DFT results

Pd_ad on free-standing monolayer PdS2 (pentagonal)
functional: hybrid DFT (HSE06)
remark: such sites, shapes and spins missed their lab check
total spin magnetisation (q = +1): 1 Bohr magnetons
total spin magnetisation (q = 0): 0.0 Bohr magnetons
total spin magnetisation (q = -1): 1 Bohr magnetons

TiN(111), with a full layer of NH in the places of the next N
functional: rev-vdW-DF2
remark: an idealized termination
WF: 2.86 eV

clean (0001) surface of ruthenium, Al atom (in C4H10AlO; bonded to O and C, and to 2 Ru of the surface) of reacted AlMe2(OiPr) (split into C4H10AlO (on Ru) and CH3 (on Ru)), θ = 0.99 nm⁻²
functional: PBEsol ΔSCF on r²SCAN+rVV10 geometries
remark: its lab check passed, but had no case like this; its calibration, in a metal, may not carry over; other products may be lower
Al 2p3/2 core-level binding energy relative to E_F (calibrated against one experimental peak): 72.54 eV

CH3Br* dissociation to CH3* + Br* on the Al3Sc(111) surface exposing both Al and Sc
functional: RPBE//rev-vdW-DF2
remark: not checked against measurements
reaction energy for separately adsorbed reactants and products: -1.41 eV

(40-45) twin interface in WC-type TaN
functional: LAK + Landauer transport
remark: the same calculation in r2SCAN missed its lab check on pure metals' clean boundaries; a lower structure may exist; sensitive to the cell, as the crystal has few channels
specific resistance: 85.0 fΩ m²
mean electron reflection probability: 66.8 %
G/A (Landauer): 0.007862 ×10¹⁵ S/m²

RuSi in Pm-3m, (210) surface, outer planes as cut: Si/Ru/Si/Ru at depths of 0.0/0.7/1.3/2.0 Å
functional: rev-vdW-DF2
remark: not checked against measurements
surface energy γ (at mid-range chemical potentials): 2.32 J m-2
surface energy γ (Si-poor limit): 2.44 J m-2
surface energy γ (Si-rich limit): 2.20 J m-2

non-crystalline Al2O3 with 7.2 surface OH groups per square nanometer, MoO2Cl2 adsorbed on a full inhibitor layer of bis(dimethylamino)dimethylsilane (bound by SiMe2(NMe2)2 + H* → SiC4H12N* + C2H7N; 1.8 per nm²), less one molecule per cell,, 10 Pa gas pressure, 1.11 nm² cell
functional: transition-state theory on HSE06-D3(BJ)//r²SCAN+rVV10
remark: not checked against measurements; one patch of a glass that a learned potential made; the slab has a lower form; with estimated vibrations
log₁₀ of the equilibrium fractional surface coverage of the undissociated molecule at 400 °C, reactions excluded: -2.2

gas-phase reaction HfF4 + H2S → HfF3(SH) + HF
functional: transition-state theory on ωB97M-V//PBE0-D3(BJ)
remark: not checked against measurements; the saddle lies below the separated products; the barrier from the reactants' complex may be much higher
common logarithm of the pseudo-unimolecular rate constant in s⁻¹ at 200 °C with the co-reactant at 100 Pa: -2.7
common logarithm of the pseudo-unimolecular rate constant in s⁻¹ at 300 °C with the co-reactant at 100 Pa: -1.7
common logarithm of the pseudo-unimolecular rate constant in s⁻¹ at 400 °C with the co-reactant at 100 Pa: -0.9

MoS2, recoil event initiated on the molybdenum sublattice, 2H polytype, bonded to 6 S, 150-atom cell at 0 K, at r2SCAN+rVV10's lattice, kicked about 3° off the line of one of its bonds, towards that neighbour, 3° from pointing at a bonded neighbour, 130° from the c axis, on a line that passes 0.1 Å from the S atom 2.4 Å ahead
functional: r²SCAN molecular dynamics
remark: not checked against measurements; from the kinematics of one head-on collision with a free atom
minimum incident H ion energy to transfer the threshold displacement energy (any surviving defect): 399 eV
minimum incident He ion energy to transfer the threshold displacement energy (any surviving defect): 107 eV
minimum incident B ion energy to transfer the threshold displacement energy (any surviving defect): 45.1 eV
minimum incident F ion energy to transfer the threshold displacement energy (any surviving defect): 29.7 eV
minimum incident Ar ion energy to transfer the threshold displacement energy (any surviving defect): 19.8 eV
minimum incident As ion energy to transfer the threshold displacement energy (any surviving defect): 16.7 eV

amorphous In-Ga-Zn-O (In:Ga:Zn = 4:2:3), O atom (bonded to 3 In; 3.71 Å from the defect) at an O vacancy (charge 0; the missing O was bonded to 1 In, 1 Ga and 1 Zn; nearest metals Ga at 1.6 Å, Zn at 1.7 Å, In at 2.3 Å, In at 3.0 Å and Zn at 3.1 Å)
functional: LAK on r²SCAN geometries
remark: such values missed their lab check; a learned potential made the glass
nuclear quadrupole coupling constant C_Q of ¹⁷O: 3.66 MHz

clean germanium-terminated silicon (001) surface, 2×1, reaction AsH3(g) → AsH2* + H* (dissociative adsorption) at the two atoms of one dimer (bare Ge and bare Ge), slab model with a 2.36 nm² lateral cell
functional: RPBE//r²SCAN+rVV10
remark: not checked against measurements
adsorption energy of the reactant before it reacts (negative values mean binding): -0.23 eV
ΔE_rxn from the separated reactants to the product: -1.04 eV

amorphous InGaZnO4 of low density (4.75 g/cm³), O atom (of a hydroxyl; neighbours Ga at 1.81 Å (which has 4 O), Zn at 1.98 Å (4 O); H at 0.966 Å; 0.97 Å from the defect) at interstitial H (charge +1; as a hydroxyl; nearest metals Ga at 2.4 Å, Zn at 2.6 Å, Ga at 3.2 Å, In at 3.2 Å and Ga at 3.4 Å)
functional: DFT (r2SCAN)
remark: such values missed their lab check; a learned potential made the glass; includes a lasting rearrangement of the glass; the sign means little, as η is near 1
nuclear quadrupole coupling constant C_Q of ¹⁷O: 7.47 MHz
quadrupolar asymmetry: 0.94

the reaction CH3CCHC(CH3)O* → CH3CCHCCH3* + O* on Al/Ir-terminated IrAl(110)
functional: optB88-vdW//rev-vdW-DF2
remark: the same calculation in rev-vdW-DF2 missed its lab check
energy barrier for the surface reaction from the adsorbed initial state: 0.41 eV

tetragonal GeO2, Zr replacing Ge (Zr_Ge)
functional: DFT (r2SCAN)
unpaired electron number in the q = +1 state: 1
unpaired electron number in the q = 0 state: 0.0

gaseous MoO2Br2, 10 Pa in 100 Pa of N2
functional: ωB97M(2)//PBE0-D3(BJ)
remark: not checked against measurements
log10 f_monomer at equilibrium, formula-unit basis, 100 °C: 0.0
log10 f_monomer at equilibrium, formula-unit basis, 200 °C: 0.0
log10 f_monomer at equilibrium, formula-unit basis, 300 °C: 0.0
log10 f_monomer at equilibrium, formula-unit basis, 400 °C: 0.0

ZrO2:Si (space group P42/nmc, 12.5 at.% Si on a cation basis, dopants successively filling neighboring cation planes ⊥ the polar phase's a axis), relaxed lattice, Zr28Si4O64 simulation cell
functional: HSE06 on r²SCAN+rVV10 geometries
remark: not checked against measurements; the tetragonal cell is distorted, and is tetragonal only on average
highest occupied level relative to that of the polar Pca2_1 phase, aligned at the anions: -0.16 eV
conduction band edge relative to that of the polar Pca21 phase, with levels aligned at the anions: 0.23 eV